Calculated properties

Compound; Space group; System; Theory; Remark; Result
rhombohedral Ge7Si4Sn3; R3m; R3m atomic arrangement with 29% mixed pairs; GFN1-xTB (tight binding); -; bulk modulus 66 GPa
tetragonal IrNi6Pt; P4/mmm; -; DFT-PBEsol; -; net spin moment 0.43 μB/atom
SrCaSe4; P4/nbm; -; DFT (LDA); -; average volume per atom 24.3 Å3/atom
tetragonal ordered RbZn0.5Cd0.5As; P-4m2; -; DFT-PBEsol; -; DOS near E_F (about ±0.2 eV) 0.051 states/eV per atom
orthorhombic Lu2MgO4; Cmce; -; HSE06+BSE; -; refractive index n at 589 nm with electron-hole interaction 2.094
cubic AgF6Rb2Ru; Fm-3m; -; r²SCAN+SOC; doubtful: the average over energy may be far from the value at the Fermi level itself, and can even change the other way; DOS near E_F (about ±0.2 eV) 0.737 states/eV per atom
HgZn2Cd2STe4; P1; P1 order with 56% unlike pairs; WC; -; direction-averaged hole mass m_h (harmonic mean) 0.145 m0
InAl3Sb2As2; R3m; -; DFT-PBEsol; -; average volume per atom 27.2 Å3/atom
tetragonal AgCo5Cu; I4mm; -; DFT-r2SCAN; -; net spin moment 1.29 μB/atom
Hf3PtS8; P-3m1; -; r²SCAN+D3(BJ); -; direction-averaged hole mass m_h (harmonic mean) 1.079 m0
tetragonal FK3O4Se; I4/mcm; -; PET-OMat-S (machine-learned potential); -; average volume per atom 18.1 Å3/atom
orthorhombic Ba2OS3Sn; Immm; -; DFT-r2SCAN; -; θ_D from the mean sound velocity 289.8 K
rhombohedral Ga3Mg2Os; R-3m; -; DFT-PBEsol; -; "DOS near E_F (about ±0.4 eV) 0.386 states/eV per atom; Hill shear modulus 64.94 GPa; E_VRH 163.0 GPa; c11 167.6 GPa; c12 60.21 GPa; c13 76.44 GPa"
Ba2GeO2S2; P21/m; -; DFT-r2SCAN; -; heat of formation -2.23 eV atom⁻¹
orthorhombic As5B6N; Pmm2; -; TASK; -; direction-averaged hole mass m_h (harmonic mean) 0.207 m0
orthorhombic CuHfLiS4Zn; P222; ε_[010] = -1%, uniaxial; DFT-r2SCAN; -; average volume per atom 20.3 Å3/atom